Computed values

1. fcc Ag, migration of the Au(Ag)–V(Ag) pair: r2SCAN migration barrier (in all three dimensions) 0.72 eV, top of the highest hop in which the guest moves 0.72 eV, activation energy of diffusion 1.56 eV, vacancy formation energy 0.86 eV, solute-vacancy binding energy (positive if they attract) 0.02 eV [experiment: Ag (Fm-3m): activation energy of diffusion 45.5 kcal/mol (for Au)]
2. wurtzite GaN, P(i) migration, q=+3: HSE06 migration barrier (within the (0 0 1) plane) 1.23 eV
3. garnet Y3Al5O12, Ge(i) migration, q=+2: HSE06 migration barrier (along [1 1 -1]) 0.91 eV
4. 4H-SiC, He(i) migration, q=0: CCSD(T) embedded in RPA+ (remark: this method missed its lab check) migration barrier (within the (0 0 1) plane) 2.19 eV
5. Ga4AsP3 (space group P-43m), Ga(i) migration, ion charge: 3, path: the easiest: HSE06 on a learned potential's paths migration barrier 0.82 eV
6. β-Ga2O3, Mg(i) migration, q=+2: r2SCAN (remark: this method missed its lab check) migration barrier (along [0 1 0]) 0.62 eV
7. bulk 2H-MoS2, F(i) migration, q=-1: r2SCAN (remark: r2SCAN's barrier changed by -0.11 eV from the smaller supercell to the larger, so it may not be converged in the cell's size; this method missed its lab check) migration barrier (within the (0 0 1) plane) 1.12 eV
8. HfO2, H migration by the interstitial mechanism, polar orthorhombic, charge -1: r2SCAN (remark: this method missed its lab check) migration barrier (along [1 0 0]) 0.77 eV
9. GaP, In migration by the interstitial mechanism, zinc-blende, charge +1: CCSD(T) embedded in RPA+ (remark: The region's orbitals weren't clearly set apart from the rest in both structures, so the two regions may not be alike; The program warned of embedding_orbital_count_uncertain) migration barrier (in all three dimensions) 1.17 eV
10. zinc-blende ZnTe, Mg(i) migration, q=+2: r2SCAN (remark: this method missed its lab check) migration barrier (in all three dimensions) 0.61 eV
11. rutile GeO2, migration of the W(Ge)–V(Ge) pair, q=-2: r2SCAN migration barrier (along [0 0 1]) 4.57 eV, top of the highest hop in which the guest moves 4.07 eV, upper bound on the migration barrier (in all three dimensions) 5.68 eV
12. diamond-cubic Ge, Cl(i) migration, q=+1: r2SCAN (remark: not checked against measurements) migration barrier (in all three dimensions) 1.77 eV
13. copper niobium oxide (Cu2Nb8O21) (space group C2/m), Cu(i) migration, ion charge: 1, path: the easiest: r²SCAN on a learned potential's paths migration barrier 0.18 eV
14. GaSb (space group F-43m), V migration by the interstitial mechanism, zinc-blende, charge +2, unpaired electrons: 3: r2SCAN migration barrier (in all three dimensions) 1.20 eV
15. zinc-blende BN, Si(i) migration, q=+2: RPA+ on HSE06's orbitals (remark: this method missed its lab check) migration barrier (in all three dimensions) 4.53 eV
16. zirconium niobium indium carbide (Zr2Nb4In3C3) (space group C2/c), vacancy-mediated Nb self-diffusion, path: the easiest: r²SCAN on a learned potential's paths migration barrier 4.21 eV
17. zinc-blende ZnS, O(i) migration, q=0: r2SCAN migration barrier (in all three dimensions) 1.45 eV
18. ZnO, Al migration by the interstitial mechanism, wurtzite, charge +3: r2SCAN (remark: In r2SCAN a form with the displaced host atom further from the guest, or the host further rearranged, lies up to 0.3 eV below the lowest compact form; this method missed its lab check) migration barrier (within the (0 0 1) plane) 1.61 eV
19. orthorhombic YF3, Sb(i) migration, q=+3: HSE06 migration barrier (along [0 1 0]) 1.30 eV
20. HfZrO4, Ag migration by the interstitial mechanism, ordered ferroelectric, charge +2, unpaired electrons: 1: RPA+ on r²SCAN's orbitals (remark: this method missed its lab check) migration barrier (along [1 0 0]) 1.63 eV
21. zinc-blende CdTe, Pt(i) migration, q=0: r2SCAN (remark: this method missed its lab check) migration barrier (in all three dimensions) 0.51 eV
22. zinc-blende GaAs, Au(i) migration, q=+1: HSE06 migration barrier (in all three dimensions) 0.21 eV
23. hexagonal La2O3, Ni(i) migration, q=0: CCSD(T) embedded in RPA+ (remark: this method missed its lab check) migration barrier (within the (0 0 1) plane) 0.55 eV
24. rutile TiO2, Ni(i) migration, q=+2, unpaired electrons: 2: r2SCAN (remark: By the program's test, r2SCAN's top is a crossing of two electronic states, and not a smooth saddle; this method missed its lab check) migration barrier (along [0 0 1]) 0.95 eV